formula	space group	system	theory	remark	result
Ge3Si2C	Imm2	(100) facet, 9.1 Å slab	PET-MAD-S 1.6 (machine-learned potential)	-	surface energy σ 1.22 J/m2
rock-salt magnesium oxide	-	F_O defect, 1-in-16 replacement	DFT-PBEsol	doubtful	total spin moment m_s of the cell 0.334 Bohr magnetons; largest atomic spin magnetic moment 0.006 Bohr magnetons
1T-HfSe2	P-3m1	sheet, 3 layers	GLLB-SC	-	harmonic average of the effective mass of holes over crystal directions 0.221 m_e
lacunar spinel GaV4S8	F-43m	(001) facet, 9.7 Å slab	DFT-PBE	-	net magnetization 0.38 μ_B/atom
hafnium disulfide	P6_3mc	-	PBE+D3(BJ)	-	E_form -1.70 eV per atom
MgGeO2	Pnma	(001) facet, 15.1 Å slab	DFT-PBEsol	-	ionisation energy 5.32 eV
3R-Ta2CS2	R-3m	sheet, 1 layer	DFT-PBE	-	work function Φ 5.45 eV
zinc-blende cadmium selenide	-	(110) facet, 4.4 Å slab	DFT (LDA)	doubtful: it includes the strain energy of another functional's geometry	surface energy σ 0.36 J/m2
Zr2Se3S	Cm	2D sheet, number of layers: 2	PBE0@PBE	-	calculated bandgap 1.86 eV
o-silicon phosphide	-	2D sheet, number of layers: 2	PBE+D3(BJ)	-	EA 4.00 eV
InScN2	P3m1	-	DFT-HSE06	-	calculated max. energy gap near E_F 2.340 eV; calculated gap between the highest occupied and lowest unoccupied levels 2.340 eV
Sr3LaSi8	R32	As substituting for Si (site 1 of 2), 1 in 16	DFT-r2SCAN	-	unit-cell parameter a 9.283 Å; c 11.29 Å; doped-site bond distance d_avg, averaged over the 3 nearest neighbours 2.564 Å; volume change per atom 1.258 %
VNbN2	P3m1	(11-20) facet, 9.3 Å slab	WC	-	calculated bandgap 0.00 eV
PtPdS2	-	film, in (100) orientation,, ~9 Å thick ({101} of the parent tetragonal lattice), outermost S replaced by O	DFT-PBE	-	EA 5.27 eV
Zn4CaSrP4	C2/m	(010) facet, 6.0 Å slab	HSE06@PBE	-	calculated direct gap E_g,dir 1.625 eV
AgCuMg	Imma	-	PET-OMat-S (machine-learned potential)	-	Voigt–Reuss–Hill shear modulus 27.87 GPa; E_VRH 74.69 GPa; Γ-point frequency of the computational cell's topmost phonon branch 274.2 cm-1; isotropic Poisson ratio (VRH) 0.340; aggregate compressional wave velocity V_P 4.244 km/s; v_t (polycrystal) 2.090 km/s